Calculated properties

We ran DFT (PBEsol) on La2Ni3MnPb4 (space group P-4m2) (remark: not the ground state) and found that its calculated band gap is 0.00 eV.